We ran r2SCAN ΔSCF on r2SCAN+rVV10 geometries on a Cl atom (in Cl3H2NTa; bonded to Ta; accepting 2 H bonds from N; one of 3 alike) of the adsorbed product of the step N-TaCl4* + NH2 → N-TaCl3(NH2)* + Cl (earlier: TaCl5 binds at N-H and loses Cl as HCl) on θ-TaN(0001), with a full layer of NH in the places of the next N (at a coverage of 1.12/nm²) (remark: not checked against measurements; an idealized termination; the slab is probably too thin, so it may be 0.4 eV off; the product may have lower forms) and found that its ΔE_B(Cl 2p3/2) + Φ(adsorbate-free surface), relative to the average over 5 Cl bonded to Ta in gaseous TaCl5 is -4.23 eV, its initial-state part of the Cl 2p3/2 shift (relative to Cl bonded to Ta in gaseous TaCl5, a mean over 5 such atoms, after adding the adsorbate-free surface's work function) is -2.56 eV and its final-state (screening) part of the Cl 2p3/2 shift (relative to Cl bonded to Ta in gaseous TaCl5, a mean over 5 such atoms, after adding the adsorbate-free surface's work function) is -1.67 eV.
We ran PBEsol ΔSCF on r2SCAN+rVV10 geometries on a Si atom (bonded to 3 H and N; one of 3 alike) of intact adsorbed trisilylamine on bare TiO2 anatase (101) surface (at a coverage of 0.86/nm²) (remark: not checked against measurements; at best metastable, as a reacted form is lower) and found that its shift in Si 2p3/2 binding energy from that of Si bonded to 3 H and N in SiH3(NSi2H6) vapor is -0.39 eV.
When thermal Cu ALD on Cu(111) using Cu(P(CH3)3)(acac) followed by CH3CH(CH3)OH (doses: 10 Pa for 2 s then 100 Pa for 10 s, with 5 s purges, acac: acetylacetonate) is calculated with a mean-field microkinetic model on optB88-vdW//rev-vdW-DF2 (worse than guessing on published processes) (remark: this model missed its lab check; the model has no sink for the precursor's carbon, so any that stays limits growth; unlimited, CVD-like growth from an endless supply of gas, with solid C favoured), the net Cu loading per cycle at T = 200 °C is 2200 atoms/nm².
When an unsupported (011) nanosheet comprising 3 cationic layers of orthorhombic Pbcn-HfO2 (indices based on a 4.9 × 5.7 × 5.2 Å unit cell, bare surfaces) is calculated with r2SCAN+rVV10 (remark: not checked against measurements; it may have no barrier to the lower form; only metastable), the layer-averaged bond length for cation layer 1 (layer 1 at the face with the higher vacuum level) is 1.994 Å, the layer-averaged bond length for cation layer 2 (layer 1 at the face with the higher vacuum level) is 2.067 Å and the layer-averaged bond length for cation layer 3 (layer 1 at the face with the higher vacuum level) is 1.994 Å.